Simulation summary

C14H4N4F6 in P-1 was studied in r2SCAN+rVV10, where its gap slope with pressure equals -41.2 meV/GPa, its calculated gap slope with log volume equals 0.56 eV, its calculated least direct gap slope with log volume equals 0.45 eV and its hydrostatic bulk modulus equals 13.6 GPa.
Within r2SCAN+rVV10 shifted to the HSE06 gap, Hg2AsCl2 in C2/m is found to have a refractive index at long wavelengths of 2.52, an electronic permittivity of 6.34, a refractive index at 589 nm of 2.75, a birefringence at long wavelengths of 0.183, a birefringence at 589 nm of 0.259 and an onset of direct absorption at 1 per μm of 2.68 eV.
RhMn2Ti3 in P4/mmm was studied in r²SCAN, where its mean Bader basin volume (Ti) equals 9.8 Å³, its mean Bader basin volume (Mn) equals 16.4 Å³ and its mean Bader basin volume (Rh) equals 19.8 Å³.
Within r²SCAN, PtPd2Mg4 in R-3m is found to have an interband ε2 (3 eV) of 6.8 and an interband ε2 (5 eV) of 3.4.